crystal  symmetry  case  theory  E_vac − EF [eV]  measured
InAu2Ho2  P4/mbm  (211) surface plane  DFT (r2SCAN)  3.61  -
CoZrSc2  Cmcm  (011) surface plane, NM calculation  DFT (r2SCAN)  3.31  -
OsW2Ta3  Cmmm  (100) surface plane  DFT (r2SCAN)  4.77  -
rock-salt zirconium nitride  -  (100) surface plane  r²SCAN+rVV10  2.19  ZrN (Fm-3m): work function 3.9 eV